formula & functional & remark & result \\
\hline
the reaction Mo((CH3)3CN)* → Mo* + (CH3)3CN* on Mo(110) & rev-vdW-DF2 & the saddle has no imaginary mode on a rigid slab; the barrier may be far too high, as the path may not begin at the reactant's lowest pose & d(Mo–N) at the transition state for the bond being cleaved 2.94 Å; q_ads(TS), net Bader charge -0.90 e; zero-point vibrational energy correction to the forward reaction barrier -0.02 eV \\
the reaction Mo(NH)F3* → MoF3* + NH* on Mo/N-terminated β-Mo2N(001) & rev-vdW-DF2 & - & d(Mo–N) at the transition state for the bond being cleaved 2.78 Å; imaginary frequency of the transition state (magnitude, rigid slab) 74 cm-1; q_ads(TS), net Bader charge -1.76 e; zero-point vibrational energy correction to the forward reaction barrier -0.04 eV \\